First-principles data

mBEEF run on AlFe2, slab model of the (0001) surface, ≈10-Å-thick layer, film plane {111} in the underlying cubic frame, outermost Fe exchanged for Co finished: density of electronic states g(E) within roughly 0.2 eV on either side of the Fermi level = 0.544 states/eV per atom, spin polarization P close to the Fermi level = -13.35 %, highest spin magnetic moment among all atomic sites = 2.551 μB
HSE06 run on AgCuHf2 (P4mm), (110) face, 11.7 Å slab finished: density of electronic states g(E) within roughly 0.2 eV on either side of the Fermi level = 0.474 states/eV per atom
r2SCAN+rVV10 run on CuNi2Ti (Pmmn), (100) face, 8.3 Å slab finished: density of electronic states g(E) within roughly 0.2 eV on either side of the Fermi level = 0.623 states/eV per atom
r2SCAN+SOC run on Al4Ca2CuPd (Amm2), (010) face, 8.3 Å slab finished: density of electronic states g(E) within roughly 0.2 eV on either side of the Fermi level = 0.503 states/eV per atom
PBEsol run on La3Pt2In3 (P-62m) finished: density of electronic states g(E) within roughly 0.2 eV on either side of the Fermi level = 0.725 states/eV per atom, Hill-averaged shear modulus GH = 27.98 GPa, VRH-averaged elastic modulus E = 74.88 GPa, elastic stiffness coefficient c11 = 106.6 GPa, elastic stiffness coefficient c12 = 60.68 GPa, elastic stiffness coefficient c13 = 65.01 GPa
WC run on Zr4GeC2S (P-6m2) finished: density of electronic states g(E) within roughly 0.2 eV on either side of the Fermi level = 0.357 states/eV per atom
r2SCAN run on Co2Hf2Zn (Immm), (100) face, 8.0 Å slab finished: density of electronic states g(E) within roughly 0.2 eV on either side of the Fermi level = 0.685 states/eV per atom
PBEsol run on CrHfN (P4/nmm), (100) face, 4.6 Å slab (remark: doubtful) finished: density of electronic states g(E) within roughly 0.2 eV on either side of the Fermi level = 0.651 states/eV per atom, spin polarization P close to the Fermi level = 30.93 %, highest spin magnetic moment among all atomic sites = 1.815 μB
r2SCAN run on RuIr5Ga4 (P4/mmm) finished: density of electronic states g(E) within roughly 0.2 eV on either side of the Fermi level = 0.458 states/eV per atom
r2SCAN run on Ge2Pt, slab model of the (110) surface, thickness ~11 Å, Ir replacing the outermost Pt atoms finished: density of electronic states g(E) within roughly 0.2 eV on either side of the Fermi level = 0.441 states/eV per atom
r2SCAN run on CGaMo2 MAX phase, (10-10) face, 10.5 Å slab finished: density of electronic states g(E) within roughly 0.2 eV on either side of the Fermi level = 0.791 states/eV per atom
HSE06 run on TiMo (Pmmn), (001) surface, 8.9 Å film finished: density of electronic states g(E) within roughly 0.2 eV on either side of the Fermi level = 1.101 states/eV per atom
LDA run on Sc4Pd2Al (R-3m), (0001) surface, 14.7 Å film finished: density of electronic states g(E) within roughly 0.2 eV on either side of the Fermi level = 0.764 states/eV per atom
PBEsol run on S6Sc5 (C2/m), (010) face, 10.9 Å slab finished: density of electronic states g(E) within roughly 0.2 eV on either side of the Fermi level = 0.563 states/eV per atom
r2SCAN+SOC run on HfGe (Fm-3m), (001) surface, 10.7 Å film finished: density of electronic states g(E) within roughly 0.2 eV on either side of the Fermi level = 0.218 states/eV per atom
r2SCAN run on AlRu2W (P4/mmm), (110) face, 8.4 Å slab finished: density of electronic states g(E) within roughly 0.2 eV on either side of the Fermi level = 0.767 states/eV per atom